ZrAuZn4 [#191], substitutional Hf on the Zr site, 1 in 6
functional: r²SCAN+SOC
density of states within about 0.4 eV of the Fermi level: 0.370 states/eV per atom

HfZrMnFe [F-43m], neutral Zr vacancy, 32-atom cell
functional: DFT (r2SCAN)
remark: doubtful: the cell may not be fully relaxed
density of states within about 0.4 eV of the Fermi level: 0.935 states/eV per atom
spin polarisation near the Fermi level: -34.46 %
net spin moment of the cell: 25.06 μB
largest spin moment on one atom: 3.307 μB

AlBiS2 [#13], (0 0 1) surface, 11.8 Å film
functional: DFT (r2SCAN)
surface energy: 0.34 J/m2

Sn4S4TeSe3 [Pm]
functional: rev-vdW-DF2
formation energy: -0.37 eV/atom

Pd4Au5 [#71], (0 0 1) surface, 11.9 Å film
functional: DFT (PBEsol)
surface energy: 1.81 J/m2

TaNb2C3 [#129], (1 0 0) surface, 4.7 Å film
functional: optB88-vdW
work function: 4.41 eV

SiGe [#146], neutral Ge vacancy (next to 4 Si), 32-atom cell, Si-rich
functional: hybrid DFT (HSE06)
remark: doubtful: it includes the strain energy of another functional's geometry
formation energy: 2.41 eV

LaY5PSb5 [#8]
functional: PET-OMat-S (machine-learned potential)
shear modulus (Hill average): 32.99 GPa
Young's modulus (Hill average): 83.45 GPa
highest zone-centre vibration of the computed cell: 226.4 cm⁻¹
energy of mixing from La6PSb5 and Y6PSb5 in the C2/m structure: 2.054 meV/atom
Poisson's ratio (Hill average): 0.265
longitudinal speed of sound in a polycrystal: 4.233 km/s

Ti3Cu2O [#213], (0 0 1) surface, 5.0 Å film
functional: PBEsol+DMFT
theoretical band gap: 0.00 eV

chalcopyrite cadmium silicon arsenide
functional: DFT (PBEsol)
volume: 23.8 Å³/atom

CsCdTlCl6 [#149], (11-20) surface, 10.2 Å film
functional: r²SCAN+D3(BJ)-ATM
theoretical smallest direct gap: 2.341 eV

Ti6VMoC4 [#160], neutral C vacancy (next to 6 Ti), 24-atom cell, from the pure elements
functional: PET-OMat-S (machine-learned potential)
formation energy: 2.32 eV

Mg3Pd2AuGa3 [#189], neutral Au-on-Ga antisite defect, 27-atom cell
functional: hybrid DFT (HSE06)
density of states within about 0.4 eV of the Fermi level: 0.279 states/eV per atom

In6N5As [#156], neutral In vacancy (site 6 of 6), 36-atom cell
functional: MS0
remark: doubtful: the moment doesn't fit the electron count, so bands are partly filled on this k-mesh
net spin moment of the cell: 1.747 μB
largest spin moment on one atom: 0.395 μB

Cs2KInBr4 [I4/mmm]
functional: DFT (PBEsol)
elastic Debye temperature: 123.5 K

SrAg2GeS4 [#23]
functional: DFT (PBEsol)
remark: doubtful: the gap is so narrow that the bands may be inverted
electron effective mass: 0.24 m_e

MgZn4Cd3S2Se2Te4 [#1]
functional: MN15
remark: doubtful: it includes the strain energy of another functional's geometry
energy of mixing from Zn2Cd2SSeTe2 and Mg2Zn2SSeTe2 in the P-4 structure: -0.793 meV/atom

ScTe4 [#124], (1 0 1) surface, 9.7 Å film
functional: HISS+SOC
theoretical smallest direct gap: 1.169 eV

BaCu3InS4 [Ama2], Al substituting for In, 1 in 4
functional: OFR2
remark: doubtful: it includes the strain energy of another functional's geometry
substitution energy: -1.26 eV

Mg2Zn3STe4 [R3m], (11-20) surface, 8.6 Å film
functional: DFT (PBEsol)
electron affinity: 3.39 eV

BaIr2As2 [#139]
functional: MACE-MPA-0 (machine-learned potential)
lowest optical phonon at the zone centre (negative if imaginary): 50.97 cm⁻¹

Ga2Sn2Bi [#139], (1 0 1) surface, 11.2 Å film
functional: PET-OMat-S (machine-learned potential)
surface energy: 0.27 J/m2

TaNbW4Mo10 [P4/mmm]
functional: DFT (PBEsol)
longitudinal speed of sound in a polycrystal: 5.985 km/s
transverse speed of sound in a polycrystal: 3.248 km/s
elastic Debye temperature: 431.6 K

Ir2Si [#62], (1 0 0) surface, 5.3 Å film
functional: DFT (r2SCAN)
mean distance to the nearest neighbour: 2.390 Å
distance between the film's outermost nuclei: 4.302 Å
shortest distance between two atoms: 2.368 Å